DFT results

isolated Mo adatom at a close-packed step edge of Nb(110)
functional: PBEsol
remark: the same calculation in r2SCAN+rVV10 missed its lab check on metal adatoms; one such structure, met by chance
adsorption energy from the free atom, once it has entered or rearranged the surface: -6.650 eV

single Ru adatom on the Ta_0.75Co_0.25 top layer of Ta(110)
functional: PBEsol
remark: the same calculation in r2SCAN+rVV10 missed its lab check on metal adatoms; the added element's arrangement is assumed; one such structure, met by chance
adsorption energy from the free atom, once it has entered or rearranged the surface: -8.065 eV

isolated Au adatom on Mg(0001) at an A step (square microfacet)
functional: r2SCAN+rVV10
remark: this method missed its lab check on metal adatoms; one such structure, met by chance
adsorption energy from the free atom, once it has entered or rearranged the surface: -4.669 eV

single Pt atom adsorbed on the bare (-111) surface of monoclinic HfO2
functional: r2SCAN+rVV10
remark: this method missed its lab check on metal adatoms; one such structure, met by chance
adsorption energy from the free atom, once it has entered or rearranged the surface: -3.946 eV

a single Zr adatom at an A step (with a square microfacet) of Cu(111)
functional: r2SCAN+rVV10
remark: this method missed its lab check on metal adatoms; one such structure, met by chance
adsorption energy from the free atom, once it has entered or rearranged the surface: -5.553 eV

a single Pt adatom on Ag(110)
functional: r2SCAN+rVV10
remark: this method missed its lab check on metal adatoms; one such structure, met by chance
adsorption energy from the free atom, once it has entered or rearranged the surface: -5.539 eV

Os_1 on monolayer WSe2
functional: r2SCAN+rVV10
remark: this method missed its lab check on metal adatoms; one such structure, met by chance
adsorption energy from the free atom, once it has entered or rearranged the surface: -2.717 eV